{"compound": "clean Ge(100)-p(2×2) buckled-dimer surface after addition of 3.1 Cl atoms per nm²", "system": "recoil ejection of GeCl from the surface, 6.1 eV center-of-mass recoil of GeCl along the outward normal, with its Ge atom 2.03 Å below the highest atom and 3 Ge-Ge bonds to the substrate, cell area 1.28 nm², T = 0 K, one trajectory", "method": "r2SCAN molecular dynamics", "magnetisation integrated within the GeCl group's atomic spheres at t = 16.24 fs [Bohr magnetons]": 0.00, "magnetisation integrated within the GeCl group's atomic spheres at t = 33.82 fs [Bohr magnetons]": 0.00, "magnetisation integrated within the GeCl group's atomic spheres at t = 57.56 fs [Bohr magnetons]": 0.18, "magnetisation integrated within the GeCl group's atomic spheres at t = 82.61 fs [Bohr magnetons]": 0.15, "magnetisation integrated within the GeCl group's atomic spheres at t = 109.41 fs [Bohr magnetons]": 0.14, "magnetisation integrated within the GeCl group's atomic spheres at t = 145.13 fs [Bohr magnetons]": 0.19}